First-principles data

Crystal	Space group	Case	Method	Result
Mg4Rh4Ir4Si8H	Fmm2	no spin	r2SCAN	volume 15.0 Å³ per atom
LiTl3Cl6	P21/c	-	r2SCAN+rVV10	magnetic moment 0.00 μB per atom
Ca4Cu3P3	R3m	-	r2SCAN	density 3.51 g/cm³; energy above competing phases 75 meV/atom; cohesive energy 3.92 eV/atom; states at Fermi level 0.22 per eV per atom
B1 CaS	-	ion: Ca, by: vacancy, directions: 3	r2SCAN (on a learned potential's structures, which DFT didn't relax again where its forces were small, with any size correction from that potential's own relaxations)	migration barrier for Ca by vacancies in all three directions 1.86 eV